Within DFT-PBE, Li2Mg2BiAs [P21/m, no. 11] (4 + 4 superlattice) is found to have a theoretical band gap of 0.00 eV.

WSiC2 [P63mc, no. 186] was studied in DFT-PBEsol, where its lattice constant a equals 3.088 Å, its lattice constant c equals 11.20 Å, its density equals 8.478 g/cm³, its mean distance to the nearest neighbour equals 1.928 Å and its mean distance from W to its 4 nearest neighbours equals 2.049 Å.

Within DFT-PBE, Au3CuSn2Sb2 [P2/m, no. 10] (1 + 1 superlattice) is found to have a density of states within about 0.4 eV of the Fermi level of 0.406 states/eV per atom.

ZrWN2 [P-6m2, no. 187] was studied in DFT-PBE, where its density of states within about 0.4 eV of the Fermi level equals 0.404 states/eV per atom.

CuRuRhNiAl4 [Pm, no. 6] (2 + 2 superlattice) was studied in PET-OMat-S (machine-learned potential), where its formation energy equals -0.68 eV per atom.

Within SCAN, tetragonal tungsten(VI) oxide [P4/nmm, no. 129] is found to have a theoretical band gap of 0.94 eV. Measurements on WO3 (phase not stated) find a band gap of 2.7 eV (indirect, approximate).

A two-dimensional crystal of gallium(II) selenide (two layers, turned 180°, Se over a hollow) was studied in rVV10, where its electron affinity equals 4.25 eV.

A sheet of SbBiSeTe2 (two layers, parallel, Te over Se) was studied in PBE+D3(BJ), where its binding energy of the two layers equals 0.435 J/m².

Within revPBE, a two-dimensional crystal of VSSe (two layers, parallel, Se over S) is found to have a net magnetic moment of 0.20 μB per atom.

Ga2AlInSb4 [Pmm2, no. 25] (2 + 2 superlattice) was studied in DFT-PBE, where its volume equals 31.7 Å³ per atom.

Within DFT-r2SCAN, Pb2HfZrO6 [P4mm] (2 + 2 superlattice) (remark: doubtful: it includes the strain energy of another functional's geometry) is found to have a formation energy of -2.82 eV per atom.

Within DFT-PBE, Rb2Au6P2IBr [P3m1, no. 156] (2 + 2 superlattice) is found to have a formation energy of -0.34 eV per atom.

Cd4S2TeSe [Pm] (1 + 1 superlattice) was studied in PET-MAD-S 1.6 (machine-learned potential), where its volume equals 28.5 Å³ per atom.

Within PET-OMAD-S (machine-learned potential), Al3Ga3Sb2As4 [Pc, no. 7] (2 + 2 superlattice) is found to have a formation energy of -0.26 eV per atom.

A two-dimensional crystal of tin(IV) sulfide (two layers, parallel, S over Sn) was studied in DFT-HSE06, where its theoretical band gap equals 2.18 eV.

In2Al2SbAs2P [Pmm2, no. 25] (3 + 3 superlattice) was studied in DFT-PBE (remark: doubtful: the gap is so narrow that the bands may be inverted), where its hole mass (harmonic mean over directions) equals 0.107 m_e.

Within rSCAN, a sheet of HfSSe (remark: doubtful: it includes the strain energy of another functional's geometry) is found to have a formation energy of -1.68 eV per atom.

SnGe3 [Pmn21] was studied in rSCAN, where its density of states within about 0.4 eV of the Fermi level equals 0.060 states/eV per atom.

RbLiSe [P4/nmm] was studied in HSE06@PBE, where its theoretical band gap equals 3.24 eV.

Within DFT-PBEsol, WAlN2 [P3m1] is found to have a lattice constant a of 2.973 Å, a lattice constant c of 5.775 Å, a density of 8.973 g/cm³, a mean distance to the nearest neighbour of 1.896 Å and a mean distance from W to its 4 nearest neighbours of 2.076 Å.

Within DFT (LDA), Tl2AlGaSe2Te2 [R3m, no. 160] (2 + 2 superlattice) is found to have a density of states within about 0.4 eV of the Fermi level of 0.162 states/eV per atom.

Within PET-OMat-S+D3(BJ) (machine-learned potential), CdZn3SeSTe2 [P3m1] (3 + 3 superlattice) is found to have a formation energy of -0.47 eV per atom.

Be8Cu2MgCd [P-4m2, no. 115] (1 + 1 superlattice) was studied in SevenNet-0 (machine-learned potential), where its shear modulus (Hill average) equals 41.89 GPa, its Young's modulus (Hill average) equals 112.5 GPa, its Poisson's ratio (Hill average) equals 0.343, its longitudinal speed of sound in a polycrystal equals 6.244 km/s, its transverse speed of sound in a polycrystal equals 3.052 km/s and its elastic Debye temperature equals 468.6 K.

Within r2SCAN+D3(BJ), a two-dimensional crystal of Sb2SSeTe (two layers, parallel, Te over Se) is found to have a theoretical band gap of 0.48 eV.